First-principles data

With harmonic transition-state theory on r²SCAN+rVV10//rev-vdW-DF2, we obtain for the reaction MoOCl4* → MoOCl3* + Cl* on Si-terminated Mo3Si(110) precovered with 5.2 I per nm² (1.35 nm² cell) (remark: the same calculation in rev-vdW-DF2 missed its lab check on clean surfaces' barriers; any barrier to entering the layer is left out; only an estimate, as no saddle converged; may be too fast, as any rise to the separated fragments isn't counted) a log10(reaction probability per collision from the gas) at 300 °C, site blocking by the layer ignored of 0.0.